Computed values

With r2SCAN+D3(BJ)-ATM, we obtain for monoclinic Fr2Na3Br2Cl3 [Cm] (remark: doubtful: it includes the strain energy of another functional's geometry) an energy of mixing from Fr2Na3Br5 and Fr2Na3Cl5 in the C2/m structure of 2.396 meV/atom.